First-principles data

[ωB97M-V on a saddle from the learned potential OrbMol-v2] gas-phase oxidative addition RhCp + CH4 → RhH(CH3)Cp (remark: not checked against measurements; DFT didn't confirm this saddle): transition-state electronic energy relative to the separated reactants (triplet path, step 1 of 2) = 255.4 kJ/mol
[PBE0-D3(BJ) on r2SCAN+rVV10 geometries] hydrogenated amorphous silicon, with 10% H (modelled as H12Si108), reaction Si-Si + H2O → Si-OH + H-Si of one molecule with one Si-Si bond, at one 2.45 Å bond picked for a low transition state, with the attacked Si bonded to 1 H and 3 Si, and the leaving Si to 4 Si at angles of 109°, 119° and 122° to the bond (remark: barely checked against measurements; a learned potential made the glass; some cells of the glass have a lower form; probably about 0.2 eV too low, to judge by coupled cluster on molecules): transition state energy E_TS (referenced to the free gas and pristine glass) = 0.49 eV
[hybrid DFT (HSE06)] diamond cubic elemental silicon in Fd-3m, magnesium at a substitutional site, charge -1, spin 1/2, about C3v symmetry, nucleus: Si with 3 Si at 2.32 to 2.33 Å and 1 Mg at 2.66 Å, with the most spin (remark: the isotropic part lacks core polarization): smallest-magnitude principal value of the ²⁹Si hyperfine tensor = -43.2 MHz, ²⁹Si hyperfine parameter A_2 (principal values ordered by magnitude) = -43.2 MHz, ²⁹Si HF tensor principal value A_ii (largest in magnitude) = -194 MHz
[PBE0-D3(BJ)//ωB97X-D3(BJ)] reaction Sc(SH)(g) + e⁻ → Sc⁺(g) + SH⁻(g) + e⁻ (remark: not checked against measurements; a ground state's spin is unsure): thermochemical onset at 0 K = 7.50 eV
[r2SCAN+rVV10//rev-vdW-DF2] the reaction CH2NCCH* → CHCNCH* + H* on Al/Co-terminated CoAl(110) (remark: not checked against measurements; the slab's lower magnetic state isn't used): Δ_rE for separately adsorbed species = -0.61 eV
[r2SCAN+rVV10] Hf(OEt)4 adsorbed on 4H-SiC(0001), with one OH on each top Si atom, coverage 0.56 per nm², intact (remark: an idealized termination; at best metastable, as a reacted form is lower in r2SCAN+rVV10): q_ads (Bader, net) = 0.08 e, shift in the local vacuum level above the surface upon adsorption = -0.06 eV
[HSE06 ΔSCF] a-Al2O3/(-201) β-Ga2O3 heterostructure, Al atom (bonded to 6 O at 1.85 to 2.02 Å; at the interface) in a stack (remark: atoms' shifts narrowly missed their lab check; one small model of the interface; the glass has partly ordered; the frozen core made Al's shifts 12% off in test molecules): ΔBE(Al 2p) vs. the amorphous Al2O3 interior mean = 0.41 eV
[hybrid DFT (HSE06)] alpha-Al2O3 in R-3c, Ge on Al's site next to interstitial H, charge +1, spin 1/2, about C1 symmetry, nucleus: O with 3 Al at 1.87 to 1.94 Å and 1 Ge at 2.14 Å, 2.14 Å from the atom with the most spin (remark: this charge is never the stable one): principal component of A(¹⁷O) with the smallest absolute value = -63.3 MHz, intermediate-magnitude principal value of the ¹⁷O hyperfine tensor = -63.4 MHz, ¹⁷O HFC principal value A_ii (greatest in magnitude) = -104 MHz, core spin-polarisation contribution to A_iso(¹⁷O) = 10.1 MHz
[PBE0-D3(BJ)//ωB97X-D3(BJ)] gas-phase dissociative ionization e⁻ + 1,4-C6H4F2 → C6H4F⁺ (SMILES Fc1cc[c]cc1) + F + 2 e⁻, parent molecule: 1,4-difluorobenzene: thermochemical onset at 0 K = 13.95 eV
[hybrid DFT (HSE06)] interstitial F in amorphous In-Ga-Zn oxide (In:Ga:Zn = 3:2:1), at a site where it rests at charge -1 as a fluoride ion, with F bonded to Ga at 2.04 Å, In at 2.21 Å, Fermi level at the conduction band minimum, against ½F2 (remark: a learned potential made the glass; not checked against measurements; one site in one model): E_f (q = -1) = -2.98 eV
[DFT (r2SCAN)] low-density a-InGaZnO4 (ρ = 5.53 g/cm³), Zn atom (neighbours O at 1.92, 1.92, 1.92 and 2.27 Å; nearest metal Ga at 3.09 Å; 2.8 Å from the defect) at interstitial H (charge +1; as a hydroxyl; nearest metals In at 2.6 Å, In at 2.6 Å, Zn at 2.8 Å, Ga at 3.0 Å and Ga at 3.0 Å) (remark: not checked against measurements; a learned potential made the glass; without the cell's charged background, about 0.2 eV higher per unit of positive charge; with the core hole its sign may differ): initial-state Zn 1s core-level binding energy shift relative to the Zn average in the defect-free film = 0.31 eV, initial-state contribution to the Zn 1s binding energy shift, referenced to the same atom with no defect present = 0.63 eV
[DFT-PBEsol] TaN in Fm-3m, randomly placed Si atoms on Ta sites, 12.0 per 100 lattice sites, or 24% of the Ta sites (remark: the perfect host distorts too; many defects may have changed form on relaxing): minimum Si–Si nearest-neighbor distance = 2.58 Å, shortest Si–Ta distance = 2.51 Å, shortest Si–N distance = 1.69 Å, minimum Ta–Ta nearest-neighbor distance = 2.67 Å, shortest Ta–N distance = 2.05 Å, minimum N–N nearest-neighbor distance = 2.48 Å